Computed values

[r2SCAN] Al3Sc (Pm-3m, No. 221), freestanding [100]-oriented nanowire, 1.73 nm in diameter,, wire stoichiometry Al42Sc14, 56 atoms in the 1D unit cell (remark: not checked against measurements): formation energy per atom relative to the parent bulk crystal at 0 K = 0.407 eV/atom, (E − E_bulk)/A at 0 K (A the nominal surface area) = 1.65 J m⁻²
[PBEsol on rescaled r2SCAN geometries] NbP (I41md, No. 109), freestanding [110]-oriented nanowire, 0.93 nm in diameter,, wire stoichiometry Nb10P10, 20 atoms in the 1D unit cell (remark: not checked against measurements; partly reconstructed from the ideal cut): formation energy per atom relative to the parent bulk crystal at 0 K = 1.016 eV/atom, (E − E_bulk)/A at 0 K (A the nominal surface area) = 2.39 J m⁻²
[r2SCAN] WC (P-6m2), free-standing 4.97 nm thick (0001) film, 35 atomic layers, both faces W-terminated (remark: not checked against measurements): per-atom excess energy E_exc vs. bulk (0 K, extra atoms vs. W metal) = 0.093 eV/atom, excess energy per unit nominal surface area at 0 K with metallic tungsten as the reference for surplus atoms = 3.54 J m⁻²
[r2SCAN] RhSi (P213), free-standing 0.45 nm diameter [111] nanowire, 10 atoms per repeat, as Rh5Si5 (remark: not checked against measurements; partly reconstructed from the ideal cut): formation energy per atom relative to the parent bulk crystal at 0 K = 1.400 eV/atom, (E − E_bulk)/A at 0 K (A the nominal surface area) = 1.96 J m⁻²
[r2SCAN] Ta (Im-3m, No. 229), freestanding [111]-oriented nanowire, 1.24 nm in diameter,, 19-atom repeat unit (remark: not checked against measurements; magnetic here, unlike the bulk, perhaps spuriously): formation energy per atom relative to the parent bulk crystal at 0 K = 0.983 eV/atom, (E − E_bulk)/A at 0 K (A the nominal surface area) = 2.69 J m⁻²
[PBEsol on rescaled r2SCAN geometries] Ag (Fm-3m, No. 225), freestanding [110]-oriented nanowire, 1.32 nm in diameter,, 23-atom repeat unit (remark: not checked against measurements): formation energy per atom relative to the parent bulk crystal at 0 K = 0.359 eV/atom, (E − E_bulk)/A at 0 K (A the nominal surface area) = 1.13 J m⁻²
[PBEsol] Pt (Fm-3m, No. 225), freestanding [100]-oriented nanowire, 1.25 nm in diameter,, 32-atom repeat unit (remark: not checked against measurements): formation energy per atom relative to the parent bulk crystal at 0 K = 0.736 eV/atom, (E − E_bulk)/A at 0 K (A the nominal surface area) = 2.45 J m⁻²
[r2SCAN] WSi2 (I4/mmm), free-standing 1.95 nm thick (001) film, 15 atomic layers, both faces Si-terminated and cut 1.29 Å above the next W layer (remark: not checked against measurements): formation energy per atom relative to the parent bulk crystal at 0 K = 0.230 eV/atom, (E − E_bulk)/A at 0 K (A the nominal surface area) = 2.68 J m⁻²
[RPBE on rescaled r2SCAN geometries] RuAl (Pm-3m), free-standing 0.96 nm diameter [111] nanowire, 28 atoms per repeat, as Al14Ru14 (remark: not checked against measurements): formation energy per atom relative to the parent bulk crystal at 0 K = 0.807 eV/atom, (E − E_bulk)/A at 0 K (A the nominal surface area) = 2.27 J m⁻²
[RPBE on rescaled r2SCAN geometries] ZrN (Fm-3m), free-standing 0.65 nm thick (110) film, 4 atomic layers (remark: not checked against measurements): formation energy per atom relative to the parent bulk crystal at 0 K = 0.567 eV/atom, (E − E_bulk)/A at 0 K (A the nominal surface area) = 2.41 J m⁻²
[PBEsol on rescaled r2SCAN geometries] TiN (Fm-3m), free-standing 1.48 nm thick (100) film, 7 atomic layers (remark: not checked against measurements): formation energy per atom relative to the parent bulk crystal at 0 K = 0.120 eV/atom, (E − E_bulk)/A at 0 K (A the nominal surface area) = 1.52 J m⁻²
[RPBE on rescaled r2SCAN geometries] PtSi (Pnma, No. 62), freestanding [001]-oriented nanowire, 0.62 nm in diameter,, wire stoichiometry Pt6Si6, 12 atoms in the 1D unit cell (remark: not checked against measurements; partly reconstructed from the ideal cut): formation energy per atom relative to the parent bulk crystal at 0 K = 0.799 eV/atom, (E − E_bulk)/A at 0 K (A the nominal surface area) = 1.29 J m⁻²
[PBEsol on rescaled r2SCAN geometries] Au (Fm-3m, No. 225), freestanding [110]-oriented nanowire, 0.48 nm in diameter,, 3-atom repeat unit (remark: not checked against measurements): formation energy per atom relative to the parent bulk crystal at 0 K = 1.266 eV/atom, (E − E_bulk)/A at 0 K (A the nominal surface area) = 1.41 J m⁻²
[RPBE on rescaled r2SCAN geometries] MoP (P-6m2, No. 187), freestanding [0001]-oriented nanowire, 0.96 nm in diameter,, wire stoichiometry Mo8P8, 16 atoms in the 1D unit cell (remark: not checked against measurements): formation energy per atom relative to the parent bulk crystal at 0 K = 0.738 eV/atom, (E − E_bulk)/A at 0 K (A the nominal surface area) = 1.95 J m⁻²
[r2SCAN] Ir (Fm-3m, No. 225), substrate-free layer, 0.41 nm thick, parallel to the (110) plane, thickness of 3 atomic planes (remark: not checked against measurements): formation energy per atom relative to the parent bulk crystal at 0 K = 1.340 eV/atom, (E − E_bulk)/A at 0 K (A the nominal surface area) = 3.07 J m⁻²
[r2SCAN] CoSi2 (Fm-3m, No. 225), substrate-free layer, 1.84 nm thick, parallel to the (111) plane, atomic layers: 18, termination: Si on Co (both surfaces), as-cut outer layer spacing: 0.77 Å (remark: not checked against measurements): formation energy per atom relative to the parent bulk crystal at 0 K = 0.145 eV/atom, (E − E_bulk)/A at 0 K (A the nominal surface area) = 1.71 J m⁻²